Crystal	Space group	Method	Remark	Result
NdAlO3 (11-20) deposited on Si (110), lattice match 2	-	r2SCAN+rVV10	-	work of separation per unit area 1.91 J m-2; shortest nearest-neighbour distance across the interface 1.76 angstrom; interface dipole barrier -1.64 eV
Cmcm Gd3NbO7(100) on Fm-3m ZrO2(110)	-	r2SCAN+rVV10 with HSE06 band edges	4f levels left out	band offset VBM(Gd3NbO7) − VBM(ZrO2) 0.352 eV; band offset CBM(Gd3NbO7) − CBM(ZrO2) -0.384 eV
NbIr3 (100) deposited on SrHBr (001)	-	r2SCAN+rVV10	this method failed a lab check: work of separation	work of separation per unit area 0.712 J m-2
Pmn21 Cu2HgSiS4(010) on P-3m1 ZrS2(0001)	-	r2SCAN+rVV10 with HSE06 band edges	-	band offset VBM(Cu2HgSiS4) − VBM(ZrS2) 0.722 eV; band offset CBM(Cu2HgSiS4) − CBM(ZrS2) 0.692 eV
Ag (100) deposited on La2O2Se (0001), lattice match 3	-	r2SCAN+rVV10	-	shortest nearest-neighbour distance across the interface 2.37 angstrom; interface dipole barrier 1.10 eV
calcite calcium carbonate	-	r2SCAN+rVV10	-	Wad on Ag(111) (r²SCAN+rVV10) 0.52 J m-2; interface energy with Ag(111) (r2SCAN+rVV10) 1.29 J m-2; ratio of work of adhesion to work of cohesion for the interface with Ag(111) (DFT, r2SCAN+rVV10) 0.22
GaAs (111)A covered by CdAs2 (100), lattice match 2	-	r2SCAN+rVV10 with HSE06 band edges	-	band offset VBM(CdAs2) − VBM(GaAs) -0.230 eV; band offset CBM(CdAs2) − CBM(GaAs) -0.626 eV
Zr2MoPd	P4/mmm	r2SCAN	-	modulus of elasticity in shear 46 GPa; Young's modulus of elasticity 125 GPa
MoB2 (01-12) deposited on t-HfO2 (101)	-	r2SCAN+rVV10	this method failed a lab check: work of separation	work of separation per unit area 2.06 J m-2
Mg3NF3 (100) deposited on SrS (100)	-	r2SCAN+rVV10	-	work of separation per unit area 1.36 J m-2; shortest nearest-neighbour distance across the interface 2.44 angstrom; interface dipole barrier -0.600 eV
Ag2BaGeS4 (001) deposited on MgTa2O6 (100)	-	r2SCAN+rVV10	-	work of separation per unit area 0.591 J m-2; shortest nearest-neighbour distance across the interface 2.40 angstrom; interface dipole barrier -0.883 eV
Al (111) deposited on ZnSiO3 (100)	-	r2SCAN+rVV10	-	shortest nearest-neighbour distance across the interface 1.73 angstrom; interface dipole barrier 0.502 eV